Compound  System  Theory  Remark  Result
methylated amorphous SiO2 as a model for SiOCH, with 2.8 Si–CH3 nm⁻² and 1.4 OH nm⁻²  reaction hexyne → C6H10(CH3)* (in which the surface's Si-C bond parts, with what it took from the surface in brackets; hexyne = 3-hexyne), 1.45 nm² surface unit cell, gas-phase pressure of 10 Pa  transition-state theory on r2SCAN+rVV10  this method missed its lab check on sticking probabilities; one patch of a glass that a learned potential made; the slab may have a lower form; with estimated vibrations  log10 of the site-normalised net rate (s⁻¹) at 150 °C, parallel reactions not considered -34.4; log10 of the site-normalised net rate (s⁻¹) at 250 °C, parallel reactions not considered -28.0; log10 of the site-normalised net rate (s⁻¹) at 350 °C, parallel reactions not considered -23.7; log10 of the site-normalised net rate (s⁻¹) at 450 °C, parallel reactions not considered -20.5
amorphous HfO2 with 6.7 OH per 100 Å² of surface  reaction O-H* + HfCp(NMe2)3 → O-Hf(C5H5)(NMe2)2* + HNMe2 (HfCp(NMe2)3 = (cyclopentadienyl)tris(dimethylamido)hafnium) at a full inhibitor layer of butylamine (bound by BuNH2 + OH* → C4H10N* + H2O; 4.2 per nm²), 1.19 nm² surface unit cell, gas-phase pressure of 10 Pa  transition-state theory on ωB97M-V//r2SCAN+rVV10  not checked against measurements; a higher saddle may lie on the way; a spectator ligand has slipped on or left its metal; a surface atom is drawn up, over an unknown barrier; from a constrained structure, not a true saddle; one patch of a glass that a learned potential made; the separated products may be too high; the true top may be higher; with estimated vibrations  log10 of the site-normalised net rate (s⁻¹) at 150 °C, parallel reactions not considered -33.3; log10 of the site-normalised net rate (s⁻¹) at 250 °C, parallel reactions not considered -28.3; log10 of the site-normalised net rate (s⁻¹) at 350 °C, parallel reactions not considered -24.9
amorphous Al2O3 with 7.2 OH per 100 Å² of surface  reaction O-H* + MoO2Cl2 → O-MoO2Cl* + HCl at a full inhibitor layer of dichlorodimethylsilane (bound by SiMe2Cl2 + H* → SiC2H6Cl* + HCl; 3.6 per nm²), 1.11 nm² surface unit cell, gas-phase pressure of 10 Pa  transition-state theory on r2SCAN+rVV10  not checked against measurements; one patch of a glass that a learned potential made; the slab has a lower form; with estimated vibrations  log10 of the site-normalised net rate (s⁻¹) at 250 °C, parallel reactions not considered -19.8; log10 of the site-normalised net rate (s⁻¹) at 400 °C, parallel reactions not considered -15.4; log10 of the site-normalised net rate (s⁻¹) at 550 °C, parallel reactions not considered -12.6
bare W(110)  reaction HfCp2Me2 → C12H15Hf* + H* (by C-H scission; HfCp2Me2 = bis(cyclopentadienyl)dimethylhafnium), 1.13 nm² cell, gas at 10 Pa  transition-state theory on rev-vdW-DF2//r2SCAN+rVV10  this method missed its lab check on sticking probabilities; a higher saddle may lie on the way; a lower path may exist; other bonds change too; the adsorbed molecule has a nearly broken bond; with estimated vibrations  log10 of the site-normalised net rate (s⁻¹) at 150 °C, parallel reactions not considered -16.1; log10 of the site-normalised net rate (s⁻¹) at 250 °C, parallel reactions not considered -10.5; log10 of the site-normalised net rate (s⁻¹) at 350 °C, parallel reactions not considered -6.6; log10 of the site-normalised net rate (s⁻¹) at 450 °C, parallel reactions not considered -3.9
clean Ru(0001) surface  reaction RuCpEt(CO)2 → Ru(C5H5)Et(CO)* + CO* (RuCpEt(CO)2 = dicarbonyl(cyclopentadienyl)(ethyl)ruthenium) at a full inhibitor layer of butanethiol (bound by BuSH → C4H9S* + ½ H2; 5.7 per nm²), less one molecule per cell,, 1.57 nm² surface unit cell, gas-phase pressure of 10 Pa  transition-state theory on optB88-vdW//r2SCAN+rVV10  not checked against measurements; from a constrained structure, not a true saddle; the inhibitors move aside, over an unknown barrier; the product can fall back, so it assumes a further step that takes 1 s; the top may be a constrained point on the way into the layer; with estimated vibrations  log10 of the site-normalised net rate (s⁻¹) at 150 °C, parallel reactions not considered -10.7; log10 of the site-normalised net rate (s⁻¹) at 250 °C, parallel reactions not considered -10.6; log10 of the site-normalised net rate (s⁻¹) at 350 °C, parallel reactions not considered -11.2
amorphous Ta2O5 with 4.7 OH per 100 Å² of surface  reaction [C6H5N]H* + HfCl4 → [C6H5N]HfCl3* + HCl at a full inhibitor layer of aniline (bound by aniline + OH* → C6H6N* + H2O; 3.9 per nm²), 1.27 nm² surface unit cell, gas-phase pressure of 10 Pa  transition-state theory on r2SCAN+rVV10  not checked against measurements; one patch of a glass that a learned potential made; the slab has a lower form; with estimated vibrations  log10 of the site-normalised net rate (s⁻¹) at 150 °C, parallel reactions not considered -16.1; log10 of the site-normalised net rate (s⁻¹) at 250 °C, parallel reactions not considered -13.1; log10 of the site-normalised net rate (s⁻¹) at 350 °C, parallel reactions not considered -11.1
amorphous Si3N4 with 4.3 NH2 and 4.3 NH per nm²  reaction N-H* + HfCl4 → N-HfCl3* + HCl at a full inhibitor layer of acetylacetone (enol) (bound by Hacac + NH2* → C5H7O2* + NH3; 3.4 per nm²), 1.16 nm² cell, gas at 10 Pa  transition-state theory on r2SCAN+rVV10  not checked against measurements; an unconfirmed saddle; its edge-sharing tetrahedra may be unusually reactive; one patch of a glass that a learned potential made; the slab has a lower form; with estimated vibrations  log10 of the site-normalised net rate (s⁻¹) at 150 °C, parallel reactions not considered -23.5; log10 of the site-normalised net rate (s⁻¹) at 250 °C, parallel reactions not considered -17.1; log10 of the site-normalised net rate (s⁻¹) at 350 °C, parallel reactions not considered -14.5
clean Cu(111) surface  reaction thiophene → C4H3S* + H* (by C-H scission), 0.88 nm² surface unit cell, gas-phase pressure of 10 Pa  transition-state theory on rev-vdW-DF2//r2SCAN+rVV10  this method missed its lab check on sticking probabilities; assumes that the H is carried off  log10 of the site-normalised net rate (s⁻¹) at 150 °C, parallel reactions not considered -7.1; log10 of the site-normalised net rate (s⁻¹) at 250 °C, parallel reactions not considered -5.6; log10 of the site-normalised net rate (s⁻¹) at 350 °C, parallel reactions not considered -4.5; log10 of the site-normalised net rate (s⁻¹) at 450 °C, parallel reactions not considered -3.7
clean Mo(110) surface  reaction SiH3(NiPr2) → SiH2(NiPr2)* + H* (SiH3(NiPr2) = (diisopropylamino)silane) at a full inhibitor layer of (dimethylamino)trimethylsilane (bound by SiMe3(NMe2) → SiC5H14N* + ½ H2; 2.0 per nm²), less one molecule per cell,, 1.54 nm² surface unit cell, gas-phase pressure of 10 Pa  transition-state theory on rev-vdW-DF2//r2SCAN+rVV10  not checked against measurements; an upper limit; other bonds change too; with estimated vibrations  log10 of the site-normalised net rate (s⁻¹) at 150 °C, parallel reactions not considered 4.3; log10 of the site-normalised net rate (s⁻¹) at 250 °C, parallel reactions not considered 4.3; log10 of the site-normalised net rate (s⁻¹) at 350 °C, parallel reactions not considered 4.3